With HISS, we obtain for a Si vacancy near the interface of pseudomorphic Ge on Si(001) (3.4 Å into the Si from interface 1, at a site bonded to 4 Si) (remark: one site in one model; shallow levels aren't counted; a nearby site is lower; a lower state of another sort isn't counted; the defect moves or rebonds away from this site) a preferred charge state for a Fermi level at the Ge valence-band edge of -1 e and a stable charge state at the Ge CBM of -2 e. With HISS, we obtain for a near-interface Ge vacancy in Al2O3/Ge(001) (7.6 Å into the germanium beneath its Al2O3-covered top (001) surface (interface 1), position bonded to 4 Ge) (remark: one site in one model; shallow levels aren't counted; a nearby site is lower; a lower state of another sort isn't counted) a preferred charge state for a Fermi level at the Ge valence-band edge of 0.00 e and a stable charge state at the Ge CBM of -3 e.